Calculated properties

[r2SCAN] GaAlNAs [P3m1], (11-20) surface, 5.4 Å film: calculated band gap Eg = 0.9 eV
[PBEsol] β-potassium bismuth sulfide (112̄0) surface, t_film = 10.2 Å: surface formation energy = 0.5 J/m²
[HSE06@PBE] MoSeTe [No. 186], 2D sheet, 2 monolayers: calculated lowest direct bandgap = 1.312 eV
[LDA] AlZnScO₄ [No. 160]: softest optical mode frequency at q = 0 (negative if unstable) = 110.1 cm-1